PBEsol ΔSCF on r2SCAN+rVV10 geometries run on hydroxyl-covered anatase TiO2(001) with a terminal OH density of 4.7 × 10¹⁴ cm⁻², Br atom (in Br2HOTi; bonded to Ti; one of 2 alike) of the adsorbed product of the step O-TiBr3* + H2O → O-TiBr2(OH)* + HBr (earlier: TiBr4 binds at O-H and loses Br as HBr), at a coverage of 0.78/nm² (remark: its lab check passed, but had no case like this; the real surface's full reconstruction is left out; the product may have lower forms) finished: Br 3d5/2 core-level binding energy (CLBE, from the surface's pre-adsorption vacuum level, aligned to one measured peak) = 74.27 eV
DFT-PBEsol run on polar Pca2₁ HfO2 containing Y on 6.25% of cation sites together with compensating O-site vacancies on 1.56% of O sites, (111) thin film, in-plane biaxial strain -2%, one Hf30Y2O63 quasirandom supercell, homogeneous ferroelectric switching with the path passing through the tetragonal polymorph (remark: not checked against measurements) finished: energy barrier for polarization reversal = 51.7 meV per formula unit, end-point energy difference of the switching path (final minus initial) at fixed dopant arrangement = 18.4 meV per formula unit, P_s = ΔP/2 along the c axis = 52.5 μC cm⁻²
RPBE//r2SCAN+rVV10 run on clean NiO(100), reaction NiCl2(NH3)* + NH3(g) → NiCl2(NH3)2* at a top Ni atom (originally bonded to 5 O), 1.38 nm² slab cell (remark: not checked against measurements) finished: energy change on ligand uptake = -0.16 eV
r2SCAN+rVV10//rev-vdW-DF2 run on the reaction SiH3CH3* → SiH2CH3* + H* on Si-terminated tetragonal WSi2(112) precovered with 4.8 CH3 per nm², 1.24 nm² cell (remark: not checked against measurements; the surface itself rearranges) finished: ΔE_rxn (species adsorbed separately) = -0.45 eV
B3LYP-D4/C-PCM run on second transition structure in the aqueous cleavage of the germanium-germanium bond of Ge(OH)F2-GeH3 (a cluster model of germanium) by OH⁻, 3 further explicit waters, etchant at 1 mol/L, associative path; at this point: Ge-Ge breaks finished: Ge–Ge distance to the leaving group = 3.556 angstrom, imaginary frequency magnitude = 75 1/cm
r2SCAN+rVV10 run on bilayer of GaSe-type GaInS2 (S-Ga-In-S from the bottom) on ZrS2 with its upper layer shifted 5/6 of the cell's long diagonal from AbC CbbC stacking, letters read from the bottom, capitals for anions, all layers strained to one lattice, AbC AccA stacking at 1/3 (remark: not checked against measurements) finished: energy relative to AbC AccA stacking = 47.03 meV per unit cell, vdW gap d_vdW (atomic plane to atomic plane) = 3.433 angstrom, ΔV (top vacuum − bottom vacuum) = -335.1 mV
DFT-r2SCAN run on CdTe (cadmium telluride), In_Cd–H_i center, charge 0, C3v symmetry, local vibrational mode: the 2nd highest of 3, a bend or wag of H across its bond to In, 2-fold degenerate finished: Δω_harm (H→D at the defect) = -162.4 1/cm, harmonic H/D frequency ratio with the defect's H replaced by D = 1.407
r2SCAN on HSE06 geometries run on C (carbon) (Fd-3m, No. 227), Ga_C center, charge 0, spin 1/2, about C3v symmetry, nucleus: C with 4 C at 1.53 to 1.54 Å, 3.72 Å from the atom with the most spin, mean of 3 alike (remark: in a test radical the isotropic part was over 25% off the all-electron value) finished: ¹³C isotropic hyperfine parameter a_iso = 3.61 MHz, dipolar part of the ¹³C hyperfine interaction, (A∥ − A_iso)/2 = 1.54 MHz
r2SCAN+rVV10 run on (0001) face of beta-Si3N4 carrying 6.0 NH2 sites and 6.0 NH sites per nm², band of the symmetric N-C stretch of CH3 bonded to N (3 modes per cell) at the reacting site after the step N-H* + Hf(NMe2)4 → N-Hf(NMe2)3* + HNMe2, 1.5 nm² per periodic cell (remark: such values missed their lab check in r2SCAN+rVV10; the product may have lower forms) finished: lower end of the band's harmonic frequency range = 962 1/cm, maximum harmonic wavenumber among the band's modes = 997 1/cm
DFT-PBEsol run on TiSi2 (titanium disilicide) (Fddd, No. 70), aluminum atoms randomly occupying silicon lattice sites, c = 11.9/100 per lattice site, or 18% relative to Si sites only finished: root mean square deviation (RMSD) of atomic positions from the lattice sites = 0.07 angstrom, largest principal strain against the perfect crystal at equal volume, in any cell, uncertain by up to 2 points = 0.3 %
DFT-HSE06 run on H-occupied O vacancy in amorphous In-Ti oxide with In:Ti = 5:1, averaged over 3 sites, each with 3 In neighbours (remark: a learned potential made the glass; not checked against measurements; in r2SCAN it would probably ionise first at some sites) finished: lowest saddle-point energy relative to the metal-bound H state for a single hop to a hydroxyl, q = +1 = 1.16 eV
DFT-PBEsol run on In diffusion along the coincidence interface of Cu(111) with N-terminated WC-type TaN(0001), matched at 4:3 surface cells, rotated by 30°, TaN strained by -0.6% and -0.6% (remark: the same calculation in r2SCAN missed its lab check; an idealized interface) finished: relative stability of substitutional In (energy above the lowest-energy In state there) = 0.00 eV, energy difference between the substitutional In–vacancy pair on Cu sites and the most stable state of In there = 0.17 eV
rev-vdW-DF2//r2SCAN+rVV10 run on hydroxyl-covered β-Ga2O3(010) surface bearing 5.8 terminal and 5.8 bridging OH groups nm⁻², reaction O-H* + Ga(NMe2)3 → O-Ga(NMe2)2* + HNMe2 (first ligand exchange), in-plane supercell area 1.37 nm² (remark: not checked against measurements; other bonds change too) finished: ΔE_rxn from the separated reactants to the adsorbed products, prior to desorption = -1.46 eV
r2SCAN-D4//rev-vdW-DF2 run on gaseous LiC10H28NOSi2 in the saturated vapor over solid Li2(hmds)2(C4H10O)2 (C4H10O has SMILES CCOCC), molecular solid, space group: P-4n2, formula units per primitive cell: 2 (remark: the same calculation in rev-vdW-DF2 missed its lab check on differences between like compounds; melting and decomposition are ignored; this method overstates metal-organics' vapor pressures, on average over tenfold; a very soft mode may overstate the entropy and pressure) finished: mole fraction at the temperature giving a vapor pressure of 1 Torr = 0.17
DFT-r2SCAN run on AlN (space group P63mc) doped with 1.3×10²¹ cm⁻³ Tl (2.78% of the Al sublattice), neutral dopants in a periodic supercell, lattice constants fixed at the undoped r2SCAN values, 3m site symmetry (remark: not checked against measurements) finished: mean bond distance between the thallium atom and its first neighbours = 2.153 angstrom, d_min(Tl–NN) = 2.146 angstrom, maximum nearest-neighbor (NN) distance d_max of Tl = 2.175 angstrom, off-site displacement of the thallium atom = 0.03 angstrom, mean bond distance between the atom to be replaced and its first neighbours in the perfect host crystal = 1.891 angstrom
DFT-PBEsol run on 4H-silicon carbide, Zn_Si center, 4H polytype, silicon h site, -1 charge state with 1 unpaired spin (remark: its small supercell probably lowers the symmetry; rough, as its electronic state depends on the k-points) finished: d(Zn–C) to the closest C atom = 1.99 angstrom, interatomic distance r_Zn–C (2nd nearest C) = 2.01 angstrom, 3rd to 4th shortest Zn–C interatomic distance = 2.04 angstrom